TiPd<sub>2</sub>Ag in Fm-3m | PBEsol | wavenumber of the lowest-lying optical phonon at the Brillouin zone centre (negative if imaginary): 130.4 cm^-1
CoMnB<sub>2</sub> in Amm2 | SevenNet-l3i5 (machine-learned potential) | wavenumber of the lowest-lying optical phonon at the Brillouin zone centre (negative if imaginary): 190.1 cm^-1
antimony trisulfide, free-standing 2D crystal | PET-MAD-S 1.6 (machine-learned potential) | wavenumber of the lowest-lying optical phonon at the Brillouin zone centre (negative if imaginary): 47.48 cm^-1
GaAlAsSb in R3m, at 2 GPa | PBE | wavenumber of the lowest-lying optical phonon at the Brillouin zone centre (negative if imaginary): 52.79 cm^-1
TlBPAs in R3m | PBEsol | wavenumber of the lowest-lying optical phonon at the Brillouin zone centre (negative if imaginary): 43.61 cm^-1
MgCd<sub>2</sub>SeTe<sub>2</sub> in P3m1 | PBEsol | wavenumber of the lowest-lying optical phonon at the Brillouin zone centre (negative if imaginary): 27.71 cm^-1
B<sub>2</sub>NP in P3m1 | PBE | wavenumber of the lowest-lying optical phonon at the Brillouin zone centre (negative if imaginary): 279.3 cm^-1
Al<sub>3</sub>PAs<sub>2</sub> in Imm2 | r2SCAN | wavenumber of the lowest-lying optical phonon at the Brillouin zone centre (negative if imaginary): 104.1 cm^-1